When an As(N) center in Al7BN8 (#8) (ordered alloy, 2a site coordinated by 1 B and 3 Al at an average distance of 1.83 Å) is calculated with r²SCAN (remark: this charge state isn't settled), the As–N nearest-neighbour bond length for charge +6 is 1.85 Å, the off-centre displacement of the As atom at charge +6 is 1.63 Å, the As–N nearest-neighbour bond length for charge +2 is 2.04 Å, the off-centre displacement of the As atom at charge +2 is 0.22 Å, the As–B nearest-neighbour bond length for charge +1 is 2.00 Å and the off-centre displacement of the As atom at charge +1 is 0.06 Å.